Calculated properties

Sc2C (No. 164), dilute Ti solute / r2SCAN / solution energy of Ti on the Sc site -0.32 eV / solution energy of Ti on the Sc site at saturation 0.35 eV / Ti_Sc defect relaxation volume ΔV_rel -6.6 Å³ / binding energy E_bind of the Ti–vacancy pair (Ti on the Sc sublattice) -0.33 eV